CaIrZn3 (P4/nmm) by r²SCAN => real part of the relative permittivity at 633 nm -5.5, dielectric loss factor ε″ at 633 nm wavelength 25
Al5CrLa (No. 123) by r²SCAN => CIELAB lightness L* 83, CIELAB a* -2, CIELAB yellow-blue coordinate b* 3, CIELAB chroma 3
PuSrRbCl6 (No. 163) by r2SCAN+U => normalized first moment of the occupied Cl 3p projected density of states about the VBM -2.66 eV
La2Mg15Zn2 (R-3m) by r²SCAN => La-5d N(E_F) per eV per La atom 1.19, La-4f N(E_F) per eV per La atom 0.10, Zn-3d N(E_F) per eV per Zn atom 0.003
Mo6NbTa (No. 38) by r²SCAN => real part of the relative permittivity at 633 nm -2.7, dielectric loss factor ε″ at 633 nm wavelength 30
SnCr2K2S6 (No. 12) by r²SCAN => hole eff. mass (b direction) 1.6 m0, effective mass of holes in the a direction 2.2 m0
TiZrMg2 (No. 99) by r²SCAN => number of 4d electrons per zirconium atom in filled states 3.4, zirconium 4d band centre (filled states only, Fermi level at zero) -1.53 eV, number of 3d electrons per titanium atom in filled states 2.9, titanium 3d band centre (filled states only, Fermi level at zero) -1.20 eV
SnSc6P2S3 (No. 12) by r²SCAN => ΔE_f -1.7 eV per atom
C5H18CeClO10 (No. 2) by r2SCAN+rVV10 shifted to the HSE06 gap => long-wavelength index of refraction 1.53, optical permittivity ε_opt 2.34, refractive index at 589 nm 1.54, static electronic birefringence 0.058, Δn at 589 nm 0.061, Abbe number 87
Hf4ZrPd (P4/mmm) by r²SCAN => reflectivity at 450 nm 51 %, reflectivity at 550 nm 55 %, reflectivity at 633 nm 58 %, reflectivity at 650 nm 59 %
AuSr (No. 63) by r²SCAN => Bader volume averaged over Sr sites 21.1 Å^3, Bader volume averaged over Au sites 37.9 Å^3
Na2KAsO4 (No. 121) by r2SCAN shifted to the HSE06 gap => long-wavelength index of refraction 1.58, optical permittivity ε_opt 2.49, refractive index at 589 nm 1.60, static electronic birefringence 0.003, Δn at 589 nm 0.003, Abbe number 52
Cs2MnF4 (I4/mmm) by r2SCAN+U => energy above hull (E_hull) 0.0 meV per atom, density ρ 4.76 g/cc
Ga2Pd4Sc3 (No. 12) by r²SCAN => V_zz(Ga) 9.42 ×10²¹ V/m², quadrupole asymmetry parameter for gallium 0.07, Ga quadrupolar coupling constant C_Q (absolute value) 39.0 MHz, highest nuclear quadrupole resonance frequency of gallium 19.5 MHz
Ag3Zn7Al (P3m1) by r²SCAN => Bader volume averaged over Ag sites 19.1 Å^3, Bader volume averaged over Zn sites 15.3 Å^3, Bader volume averaged over Al sites 11.7 Å^3
CuCo2Hf2 (No. 71) by r²SCAN => bulk modulus 162 GPa